Calculated properties

gaseous BaI, name: barium monoiodide
functional: B2GP-PLYP-D3(BJ)//ωB97X-D3(BJ)
remark: not checked against measurements; the ion may have a lower form; the neutral has a lower form
adiabatic ionization energy: 5.03 eV

hydroxylated wurtzite ZnO(0001) with 5.6 bridging OH per nm², in which 3.7 OH per nm² have been swapped for Br, reaction OH(surface) + HBr(g) → Br(surface) + H2O(g), 1.08 nm² supercell
functional: HSE06//r2SCAN+rVV10
remark: not checked against measurements; the polar slab has an unscreened field
mean reaction energy (from zero up to this coverage): -1.29 eV
mean reaction energy (from 1.9 per nm² up to this coverage): -1.18 eV

gaseous SnMe3Br, name: bromotrimethyltin
functional: ωB97X-D3(BJ)
Sn-C distance (center to ligand): 2.121 Å
Sn-Br distance: 2.487 Å
Br-Sn-C angle: 105 degrees
C-Sn-C angle: 113 degrees

α-alumina (No. 167), silicon at the aluminum position (Si_Al), direction-averaged, defect charge -1, carrier-phonon scattering not included
functional: HSE06 (partly with r2SCAN force constants) + T-matrix and Boltzmann transport
remark: the same calculation in r2SCAN missed its lab check on dopants that give free carriers; the defect's scattering is probably a little low
threshold defect concentration (lowering the lattice thermal conductivity at 300 K by 10%): 2.3e+19 cm⁻³
threshold defect concentration (lowering the lattice thermal conductivity at 300 K by 50%): 3.8e+20 cm⁻³

Si(110), with one H on each top Si atom, etch step (*Si)(*SiH)2SiH + CF3(g) → (*Si)(*SiH)2Si• + CHF3(g) (CF3• taking H), 1.25 nm² cell
functional: HSE06-D3(BJ)//r2SCAN+rVV10
remark: this method missed its lab check on barriers; semilocal DFT tends to lower or remove radicals' barriers
activation barrier (from the adsorbed state): 0.06 eV
transition-state energy (relative to the separated reactants): -0.08 eV
reverse barrier (from the adsorbed products): 1.34 eV
overall barrier (largest rise from any state to a later one, desorption included): 0.16 eV

gas-phase reaction Al(N(CH3)2)(C2H5)2 → Al(N(CH3)2)(C2H5) + C2H5
functional: a collision-limit estimate on ωB97M(2)//PBE0-D3(BJ) with Lindemann falloff
remark: not checked against measurements
log10 of an upper bound on the rate constant in s⁻¹ (300 °C, in 100 Pa of N2): -10.2

a-Ta₂O₅ with a surface OH coverage of 4.7 per nm², MoO2Cl2 adsorbed on a full inhibitor layer of trimethoxy(propyl)silane (bound by Si(nPr)(OMe)3 + H* → SiC5H13O2* + CH4O; 1.6 per nm²), less one molecule per cell,, surface cell area 1.27 nm²
functional: transition-state theory on ωB97M-V//r2SCAN+rVV10
remark: not checked against measurements; one patch of a glass that a learned potential made; the slab has a lower form; with estimated vibrations
Arrhenius activation energy of molecular desorption (400 °C): 1.18 eV
log10 of the rate constant of molecular desorption in s⁻¹ (250 °C): 6.4
log10 of the rate constant of molecular desorption in s⁻¹ (400 °C): 8.9
log10 of the rate constant of molecular desorption in s⁻¹ (550 °C): 10.5

a-HfO₂ with a surface OH coverage of 6.7 per nm², reaction O-H* + Hf(MeCp)2Me(OMe) → O-Hf(MeCp)2Me* + MeOH (Hf(MeCp)2Me(OMe) = methoxo(methyl)bis(methylcyclopentadienyl)hafnium) at a full inhibitor layer of trimethoxy(propyl)silane (bound by Si(nPr)(OMe)3 + H* → SiC5H13O2* + CH4O; 2.5 per nm²), less one molecule per cell,, surface cell area 1.19 nm²
functional: optB88-vdW//r2SCAN+rVV10
remark: not checked against measurements; from a constrained structure, not a true saddle; one patch of a glass that a learned potential made; the products lie above the transition state
transition-state energy (relative to the separated reactants): 0.30 eV
shift of the transition-state energy by the inhibitor (inhibited less uninhibited surface, each at its best site): 1.07 eV

reduced-density amorphous InGaZnO₄ (ρ = 5.53 g cm⁻³), In atom (neighbours O at 2.03, 2.15, 2.15 and 2.31 Å; H at 1.81 Å; nearest metal Zn at 3.16 Å; 1.81 Å from the defect) at an O vacancy holding two H (charge 0; as two H on metals; the missing O was bonded to 2 In and 2 Zn; nearest metals In at 2.0 Å, Zn at 2.2 Å, In at 2.3 Å, Zn at 2.5 Å and Zn at 3.5 Å)
functional: LAK ΔSCF on r2SCAN geometries
remark: not checked against measurements; a learned potential made the glass
core-level In 3d binding-energy shift (relative to its element's mean in the defect-free film): 0.18 eV

SiMe3Cl adsorbed on bare rutile TiO2(110), coverage 0.87 per nm², reacted: split into SiC3H9 (on O) and Cl (on Ti), 1 Si-Cl bond opened
functional: HSE06-D3//r2SCAN+rVV10
remark: not checked against measurements; depends on the slab's thickness; other products may be lower
reactive adsorption energy from the gas (negative if exothermic): -1.97 eV

ZrO₂ in the tetragonal P42/nmc phase with 3.12% lutetium and 3.12% niobium substitution on the cation sublattice, relaxed lattice parameters and positions (zero stress), one Zr₃₀LuNbO₆₄ SQS, no configurational averaging
functional: DFT-LDA
remark: not checked against measurements
shortest edge of the pseudocubic cell: 5.032 Å
middle edge of the pseudocubic cell: 5.037 Å
longest edge of the pseudocubic cell: 5.110 Å

CoSi₂(111) without adsorbates, its outer trilayer consisting of one Co plane between two Si planes, Si atom (bonded to O and 3 C) of intact adsorbed SiMe3(OH), 0.91 nm⁻² coverage
functional: r2SCAN ΔSCF on r2SCAN+rVV10 geometries
remark: not checked against measurements
initial-state part of the Si 2p3/2 shift (relative to Si bonded to O and 3 C in gaseous SiMe3(OH), after adding the adsorbate-free surface's work function): 2.23 eV

decomposition of adsorbed CH₃C(O)₂CC(CH₂)O to adsorbed CH₃C(O)O and adsorbed CH₂C(C)O on the Rh(211) surface
functional: harmonic transition-state theory on r2SCAN+rVV10//rev-vdW-DF2
remark: the same calculation in rev-vdW-DF2 missed its lab check on barriers; the slab's lower magnetic state isn't used
log10 of the forward rate constant in s⁻¹ (200 °C): 7.4
log10 of the forward rate constant in s⁻¹ (300 °C): 8.5
log10 of the forward rate constant in s⁻¹ (400 °C): 9.2
log10 of the backward rate constant in s⁻¹ (300 °C, per site at unit coverages): -5.9

deformation-type (intrinsic) stacking fault on (111) in a random fcc Cu₀.₉₁₇Ga₀.₀₈₃ alloy, without solute segregation
functional: PBEsol on r2SCAN geometries
remark: the same calculation in r2SCAN missed its lab check
fault energy: 1.5 mJ/m²

indium arsenide (InAs) (No. 216), (111) coherent twin boundary, rotational twin, free-hole concentration 2×10²⁰ cm⁻³
functional: r2SCAN meta-GGA
remark: not checked against measurements
fault energy: 14.5 mJ/m²

amorphous In-Ga-Zn-O (In:Ga:Zn = 4:2:3), O atom (bonded to 4 In; 2.56 Å from the defect) at interstitial H (charge -1; as a hydroxyl; nearest metals Zn at 2.5 Å, In at 2.7 Å, In at 2.7 Å, In at 2.9 Å and Ga at 3.1 Å)
functional: HSE06 on r2SCAN geometries
remark: such values missed their lab check; a learned potential made the glass; it may ionize in a larger cell; metals trap two of the electrons, and in HSE06 such forms are almost never as stable as charge +1
quadrupole coupling C_Q of ¹⁷O: -2.24 MHz

an isolated pair of neutral C and Y atoms, lowest electronic state found
functional: scalar-relativistic r2SCAN
highest occupied orbital energy (0.9 Å apart): -2.90 eV
highest occupied orbital energy (1 Å apart): -2.89 eV
highest occupied orbital energy (1.1 Å apart): -2.58 eV
highest occupied orbital energy (1.2 Å apart): -3.05 eV
highest occupied orbital energy (1.3 Å apart): -3.28 eV
highest occupied orbital energy (1.4 Å apart): -3.37 eV

exchange reaction SiH₂Cl₂(g) + Zn(C₂H₅)₂(g) → SiH₂ClCH₂CH₃(g) + Zn(C₂H₅)Cl(g)
functional: ωB97M-V//ωB97X-D3(BJ)
remark: not checked against measurements
activation enthalpy at 298 K (from separated reactants, singlet path): 76.8 kJ/mol

reaction Ru(dmpd)2(g) + 7 N2H4(g) → Ru(s) + 14 HCN(g) + 18 H2(g), dmpd: 2,4-dimethylpentadienyl
functional: ωB97M(2) with measured sublimation enthalpies
remark: the same calculation in ωB97M-V missed its lab check
reaction enthalpy at 298 K: 11.72 eV

vacancy-compensated Yb-doped Pca2₁ Hf₀.₅Zr₀.₅O₂, Yb on 6.25% of cation sites and vacancies on 1.56% of O sites, zero stress, single Hf₁₅Zr₁₅Yb₂O₆₃ SQS, single domain, axis 1 ∥ long axis, axis 3 ∥ P (fluorite reference)
functional: DFT-LDA
remark: not checked against measurements
piezoelectric constant d33: -2.9 pm/V
piezoelectric constant d31: -0.2 pm/V
piezoelectric constant d32: -2.6 pm/V
piezoelectric constant d15: -1.2 pm/V
piezoelectric constant d24: 8.5 pm/V
piezoelectric constant d33,f of a clamped film (along c): -3.83 pm/V

tantalum carbide (TaC) (No. 225), chlorine trapped by the carbon vacancy, chlorine with 6 Ta and 12 C in its coordination shell
functional: PBEsol on rescaled r2SCAN geometries
remark: not checked against measurements; the small cell strains the interstitial, raising its energy
binding energy of interstitial Cl to the vacancy (positive if they attract, without zero-point energy): 5.53 eV
binding energy of interstitial Cl to the vacancy (positive if they attract, with zero-point energy from r2SCAN): 5.53 eV

gaseous Sb(NMe2)⁺, cation of: (dimethylamido)antimony
functional: ωB97M-V//ωB97X-D3(BJ)
ground-state spin multiplicity: 2

the aqueous equilibrium [Ti(OH)4(H2O)2] + C2F3O2⁻ + H⁺ ⇌ [TiO(C2F3O2)(OH)(H2O)3] + H2O, ligand, in any protonation state: trifluoroacetate
functional: LC-ωPBE-D3(BJ)/SMD//B3LYP-D4 with no outer waters and a literature proton hydration energy
remark: not checked against measurements, and ωB97M-V/SMD's mean absolute error on binding constants is 8.1 log units
log10 of the equilibrium constant at 25 °C: 7.0

amorphous In-Ga-Zn-O (In:Ga:Zn = 3:1:1), O atom (bonded to 4 In; 3.08 Å from the defect) at an O vacancy holding one H (charge -1; as H on metal; the missing O was bonded to 3 In; nearest metals In at 1.8 Å, In at 2.0 Å, In at 2.5 Å, Zn at 2.6 Å and In at 3.6 Å)
functional: LAK on r2SCAN geometries
remark: such values missed their lab check; a learned potential made the glass; metals trap two of the electrons, and in HSE06 such forms are almost never as stable as charge +1
quadrupole coupling C_Q of ¹⁷O: 3.66 MHz